Simulation summary

Erbium incorporated on the yttrium sublattice (Er_Y) in hexagonal YZn3N3 (space group P63/mmc) (in equilibrium with the competing phases the host would decompose into) was studied in r2SCAN with HSE06 band edges, where its ΔEf(q = 0) with the Fermi energy at the VBM equals 0.04 eV.

Within r2SCAN+rVV10 with HSE06 band edges, chlorine incorporated on the selenium sublattice (Cl_Se) in orthorhombic GeAsSe (space group Pnna) (growth conditions most conducive to defect formation) is found to have a ΔEf(q = +1) with the Fermi energy at the VBM of -0.14 eV, a ΔEf(q = 0) with the Fermi energy at the VBM of 1.29 eV and a ΔEf(q = -1) with the Fermi energy at the VBM of 2.80 eV.